Calculated properties

- CaSnO3 [R-3], Mo substituting for Sn, 1 in 6: rVV10+U net spin moment of the cell 2 μB, largest spin moment on one atom 1.911 μB
- orthorhombic SiSe2 [Ibam], Sb substituting for Si, 1 in 16: rVV10 net spin moment of the cell 1 μB, largest spin moment on one atom 0.177 μB
- BiSeO [I4/mmm], substitutional As impurity at the Se site (As_{Se}), substituted fraction x = 1/10: DFT-PBEsol (remark: doubtful: the moment doesn't fit the electron count, so bands are partly filled on this k-mesh) net spin moment of the cell 0.801 μB, largest spin moment on one atom 0.128 μB
- RbScTl2Cl6 [R3], Co substituting for Tl (site 1 of 2), 1 in 6: BEEF-vdW net spin moment of the cell 2 μB, largest spin moment on one atom 1.902 μB
- CdI2 [P-3m1], Se substituting for I (site 2 of 5), 1 in 30: r2SCAN+rVV10 net spin moment of the cell 1 μB, largest spin moment on one atom 0.562 μB
- AlGa3P4 [I212121], neutral P vacancy (V_{P}) (next to 4 Ga), 32-atom simulation cell: PBEsol+D3(BJ) (remark: doubtful: the moment doesn't fit the electron count, so bands are partly filled on this k-mesh) net spin moment of the cell 0.880 μB, largest spin moment on one atom 0.077 μB
- alpha-V2O5 [Pmmn], Ge substituting for O (1-fold site), 1 in 20: DFT-PBEsol net spin moment of the cell 4 μB, largest spin moment on one atom 0.656 μB
- Al2NiO4 [I41/amd], substitutional Mo impurity at the Al site (Mo_{Al}), substituted fraction x = 1/8: DFT-HSE06 net spin moment of the cell 8.993 μB, largest spin moment on one atom 1.721 μB
- Ga7Te10 [R32], Au substituting for Ga (site 1 of 3), 1 in 14: DFT-PBEsol (remark: doubtful) net spin moment of the cell 0.154 μB, largest spin moment on one atom 0.014 μB
- cubic antiperovskite Ca3GeO [Pm-3m], substitutional Nb impurity at the Ca site (Nb_{Ca}), substituted fraction x = 1/21: DFT-r2SCAN net spin moment of the cell 3 μB, largest spin moment on one atom 1.651 μB
- CoO2, Pd substituting for Co in a sheet, 1 in 12: DFT-HSE06 net spin moment of the cell 11 μB, largest spin moment on one atom 1.107 μB
- PbCa2I6 [P-31m], neutral H interstitial (H_{i}), 27-atom simulation cell: r2SCAN+rVV10 net spin moment of the cell 1 μB, largest spin moment on one atom 0.496 μB
- Co2P2O7 [P21/c], neutral O vacancy (V_{O}) (site 3 of 4), 44-atom simulation cell: DFT-PBEsol (remark: not the ground state) net spin moment of the cell 24 μB, largest spin moment on one atom 2.563 μB
- Ba3CaRu2O9 [P-3m1]: DFT-HSE06 net spin moment of the cell 12 μB, largest spin moment on one atom 1.759 μB
- SrIr2P2 [P32], Fe substituting for Ir (site 1 of 2), 1 in 18: M06-SX net spin moment of the cell 1 μB, largest spin moment on one atom 2.424 μB
- NiPt9Sc2 [P4/mmm], substitutional Ag impurity at the Pt site (Ag_{Pt}) (site 1 of 4), substituted fraction x = 1/18: DFT-r2SCAN (remark: doubtful) net spin moment of the cell 3.699 μB, largest spin moment on one atom 1.174 μB
- MnK3H5 [I4/mcm], neutral interstitial Mn (Mn_{i}), 36-atom simulation cell: DFT-r2SCAN (remark: not the ground state) net spin moment of the cell 21 μB, largest spin moment on one atom 3.652 μB
- PdCo3N [Pm-3m], neutral H interstitial (H_{i}), 35-atom simulation cell: DFT-HSE06 (remark: doubtful: the cells may be in different spin or electronic states, so their differences needn't come from the stated change) net spin moment of the cell 41.04 μB, largest spin moment on one atom 2.019 μB
- NbTaLa2O8 [P2], substitutional P impurity at the O site (P_{O}) (site 1 of 4), 6.25% P doping: optB88-vdW net spin moment of the cell 1 μB, largest spin moment on one atom 0.631 μB
- AlGa3P3As [Pmm2], neutral Ga vacancy (V_{Ga}) (site 3 of 3), 32-atom simulation cell: SCAN+rVV10 (remark: doubtful: the moment doesn't fit the electron count, so bands are partly filled on this k-mesh) net spin moment of the cell 1.873 μB, largest spin moment on one atom 0.294 μB
- ZnMg3O4 [C2/c], substitutional Na impurity at the Mg site (Na_{Mg}) (site 2 of 2), substituted fraction x = 1/12: DFT-r2SCAN (remark: doubtful: the moment doesn't fit the electron count, so bands are partly filled on this k-mesh) net spin moment of the cell 0.870 μB, largest spin moment on one atom 0.166 μB
- AgYBaSSe2 [Cmcm], substitutional Bi impurity at the Se site (Bi_{Se}), substituted fraction x = 1/12: r2SCAN+rVV10 net spin moment of the cell 1 μB, largest spin moment on one atom 0.271 μB
- Mn2Sc2O7 [Fd-3m], substitutional Bi impurity at the Mn site (Bi_{Mn}), substituted fraction x = 1/8: GAM net spin moment of the cell 22 μB, largest spin moment on one atom 3.120 μB
- GaInScN3 [Cc], substitutional Cd impurity at the Sc site (Cd_{Sc}), substituted fraction x = 1/6: DFT-r2SCAN net spin moment of the cell 1 μB, largest spin moment on one atom 0.222 μB
- stannite-type SnZnAg2S4, substitutional Gd impurity at the Ag site (Gd_{Ag}), substituted fraction x = 1/8: r2SCAN0 (remark: doubtful) net spin moment of the cell 6.5 μB, largest spin moment on one atom 6.845 μB
- AlCu2Ti [Fm-3m], substitutional Co impurity at the Al site (Co_{Al}), substituted fraction x = 1/8: TM (remark: doubtful) net spin moment of the cell 2.033 μB
- ZrCl2I2 [P2/c], substitutional S impurity at the Cl site (S_{Cl}), substituted fraction x = 1/12: DFT (LDA) net spin moment of the cell 1 μB, largest spin moment on one atom 0.252 μB
- VZrSi2O7 [C2], neutral O vacancy (Vac_{O}) (site 2 of 4), 33-atom simulation cell: DFT-PBEsol net spin moment of the cell 8.996 μB, largest spin moment on one atom 2.498 μB
- In5Ga3P4As4 [Cm], Ru substituting for Ga (site 2 of 3), 1 in 6: DFT-PBEsol (remark: doubtful: the moment doesn't fit the electron count, so bands are partly filled on this k-mesh) net spin moment of the cell 0.555 μB, largest spin moment on one atom 0.204 μB
- alpha-cristobalite GeO2 [P41212], substitutional Cu impurity at the Ge site (Cu_{Ge}), substituted fraction x = 1/8: r2SCAN+rVV10 net spin moment of the cell 3 μB, largest spin moment on one atom 1.107 μB
- chalcopyrite GaAgTe2, substitutional Fe impurity at the Ag site (Fe_{Ag}), substituted fraction x = 1/8: DFT-r2SCAN net spin moment of the cell 3 μB, largest spin moment on one atom 2.921 μB
- GaCrAg2F8 [Cmmm], neutral Ag vacancy (V_{Ag}), 24-atom simulation cell: vdW-DF-cx net spin moment of the cell 5 μB, largest spin moment on one atom 2.512 μB